DFT results

With rev-vdW-DF2, we obtain for the reaction Al(iPr-amd)(CH3)2* → Al(iPr-amd)(CH3)* + CH3* on Al-terminated θ-CuAl2(001) (iPr-amd: N,N'-diisopropylacetamidinate) (remark: this method missed its lab check; the barrier may be too low, as DFT didn't follow the whole path) an activation barrier from the adsorbed reactant of 0.32 eV and an energy of the transition state relative to the gas-phase reactant of -0.67 eV.

With rev-vdW-DF2, we obtain for the fragmentation of adsorbed Ti(CH3)2 into Ti(CH3) and CH3 adspecies on Al-terminated Al3Ti(110) (remark: this method missed its lab check) an activation barrier from the adsorbed reactant of 1.04 eV.

With r2SCAN+rVV10//rev-vdW-DF2, we obtain for the reaction CH3CC* → CH2CC* + H* on Si-terminated PtSi(011) (axes b < a < c) (remark: the same calculation in rev-vdW-DF2 missed its lab check) an activation barrier from the adsorbed reactant of 1.26 eV.

Calculations on acetylacetone dissociation (Hacac* → acac* + H*) on Ru(10-11) (Hacac: acetylacetone (enol), acac: acetylacetonate) with rev-vdW-DF2 (remark: this method missed its lab check) yield an activation barrier from the adsorbed reactant of 0.60 eV and an energy of the transition state relative to the gas-phase reactant of -1.54 eV.

With r2SCAN+rVV10//rev-vdW-DF2, we obtain for the reaction Al(Me-amd)(CH3)2* → Al(CH3)2* + Me-amd* on Cu(111) (Me-amd: N,N'-dimethylacetamidinate) (remark: the same calculation in rev-vdW-DF2 missed its lab check; the top lies below the separated reactants or products) an activation barrier from the adsorbed reactant of 0.57 eV and an energy of the transition state relative to the gas-phase reactant of -0.82 eV.

With optB88-vdW//rev-vdW-DF2, we obtain for the transfer of one oxygen atom from adsorbed MoOBr2 to the Mo/N-terminated β-Mo2N(001) surface to leave adsorbed MoBr2 (remark: the same calculation in rev-vdW-DF2 missed its lab check) an activation barrier from the adsorbed reactant of 0.75 eV.

With RPBE//rev-vdW-DF2, we obtain for SiH3Cl* → SiH3* + Cl* on Si-terminated CoSi2(111) with 16.1 Si/nm² preadsorbed (slab area 1.12 × 10⁻¹⁴ cm² per cell) (remark: the reactant is unbound in this method, so this means little) an activation barrier from the adsorbed reactant of 1.00 eV.

With rev-vdW-DF2, we obtain for AlHI* -> AlH* + I* on γ-TiAl(110) with Al termination (remark: this method missed its lab check) an activation barrier from the adsorbed reactant of 0.13 eV.

Calculations on the elementary step BHF* + * → BF* + H* on Mo(110) with r2SCAN+rVV10//rev-vdW-DF2 (remark: the same calculation in rev-vdW-DF2 missed its lab check) yield an activation barrier from the adsorbed reactant of 0.04 eV.

With r2SCAN+rVV10//rev-vdW-DF2, we obtain for the NiSi(010) surface step CHNH(ad) → HCN(ad) + H(ad) (Ni/Si-terminated, cell edges b < a < c) (remark: the same calculation in rev-vdW-DF2 missed its lab check) an activation barrier from the adsorbed reactant of 1.30 eV.

Calculations on the step with initial state cyclo[CCCH(O)CHCH]* and final state CCHCHCH(C)O* on Ir (211) with optB88-vdW//rev-vdW-DF2 (remark: the same calculation in rev-vdW-DF2 missed its lab check) yield an activation barrier from the adsorbed reactant of 0.90 eV.

With rev-vdW-DF2, we obtain for HN(CH3)2* dissociation into N(CH3)2* and H* on the Si-terminated C49-TiSi2(021) surface (a < c < b) (remark: this method missed its lab check) an activation barrier from the adsorbed reactant of 0.95 eV and an energy of the transition state relative to the gas-phase reactant of -0.18 eV.